Computed values

compound	space group	functional	mean atomic volume [Å3/atom]
tetragonal Fe-Zn-Ga compound Fe$_{2}$ZnGa	P4/mmm	r2SCAN	12.8